First-principles data

Y3Au4Al4 (Immm)
functional: r2SCAN meta-GGA
density of states at the Fermi energy including spin-orbit interaction: 0.47 per eV per atom

Ta7Fe6 (R-3m)
functional: r2SCAN meta-GGA
density of states at the Fermi energy including spin-orbit interaction: 0.75 per eV per atom
cohesive energy with SOC: 6.27 eV atom⁻¹

Ca3Tl (Fm-3m)
functional: r2SCAN meta-GGA
density of states at the Fermi energy including spin-orbit interaction: 0.78 per eV per atom

Zr5Fe4Au (P4/mmm)
functional: r2SCAN meta-GGA
density of states at the Fermi energy including spin-orbit interaction: 0.74 per eV per atom